First-principles data

crystal, space group, functional, result
rhombohedral AgAsO3, R-3, r2SCAN shifted to the HSE06 gap, computed blueshift of the absorption onset from the bandgap 0.75 eV; optical absorption edge at 10 μm⁻¹ (direct transitions only) 4.53 eV; coefficient of direct absorption for 589 nm light 0.00 per μm; ideal solar cell efficiency for a 0.5 μm thick absorber with direct absorption only 8.5 %
rhombohedral CaAg2MgCl6, R3, r2SCAN, in-plane (ab) electron effective mass 0.40 m_e; electron effective mass along the c axis 0.44 m_e
monoclinic K2Tl2IrO6, C2/m, r2SCAN, elastic constant C11 154 GPa; elastic constant C12 65.2 GPa; elastic constant C13 28.9 GPa; elastic constant C22 163 GPa; elastic constant C23 23.5 GPa; elastic constant C33 85.9 GPa
monoclinic Ni3Sb2Se2, C2/m, r2SCAN, number of 3d electrons per nickel atom in filled states 8.8; occupied Ni 3d band center relative to the Fermi level -2.23 eV; number of 5s electrons per antimony atom in filled states 1.8; occupied Sb 5s band center relative to the Fermi level -9.60 eV; number of 5p electrons per antimony atom in filled states 3.2; occupied Sb 5p band center relative to the Fermi level -3.82 eV
orthorhombic Sc2Ir3Si5, Ibam, r2SCAN, interband ε_2 at 3 eV 15; interband ε_2 at 5 eV 10
monoclinic V2S9, C2/c, r2SCAN+rVV10, average Bader charge of V 1.49 e; average Bader charge of S -0.33 e
Rb3Sr2NpSe6, C2/m, r2SCAN+rVV10, formation energy -1.8 eV atom⁻¹
trigonal Cs2Al2Sb2O7, P-3m1, r2SCAN + SOC, E_g (r2SCAN+SOC) 4.02 eV
orthorhombic HfNi6Al6, Immm, r2SCAN, V/N 13 Å³ per atom
Zr3NiPt2Ga2Al, Amm2, r2SCAN, mean Zr Bader volume 13.6 Å³; mean Ni Bader volume 18.6 Å³; mean Pt Bader volume 26.0 Å³; mean Ga Bader volume 16.2 Å³; mean Al Bader volume 9.1 Å³
monoclinic SrP5, P21/m, r2SCAN, Sr 4d partial density of states at the Fermi level per eV per Sr atom 0.19; P 3p partial density of states at the Fermi level per eV per P atom 0.37
monoclinic Sc3PSe2, C2/m, r2SCAN, interband ε_2 averaged over 800–2500 nm 14